{"formula": "(001) Sc4GeS2 surface", "sg": "Cmcm, #63", "case": "terminated by Sc over S, Sc and ScGe and, on the other side, terminated by S over Sc and ScGe", "xc": "r²SCAN", "surface energy γ̄ (mean of top and bottom surfaces) [J m-2]": 1.16, "isotropic part of the mean tensile surface stress [N/m]": 1.1}
{"formula": "(100) PtCu3 surface", "sg": "Pm-3m, #221", "case": "terminated by PtCu over 2 Cu and, on the other side, terminated by 2 Cu over PtCu", "xc": "r²SCAN", "surface energy γ̄ (mean of top and bottom surfaces) [J m-2]": 1.91, "isotropic part of the mean tensile surface stress [N/m]": 2.1}
{"formula": "(310) filled skutterudite UFe4P12 surface", "case": "terminated by P over 2 P and 2 P and, on the other side, terminated by P over 2 Fe", "xc": "r²SCAN", "surface energy γ̄ (mean of top and bottom surfaces) [J m-2]": 1.72, "isotropic part of the mean tensile surface stress [N/m]": 0.6}
{"formula": "(110) CrGa4 surface", "sg": "Im-3m, #229", "case": "terminated by 2 Ga over CrGa2 and, on the other side, terminated by CrGa2 over 2 Ga", "xc": "r²SCAN", "surface energy γ̄ (mean of top and bottom surfaces) [J m-2]": 1.65, "isotropic part of the mean tensile surface stress [N/m]": -0.1}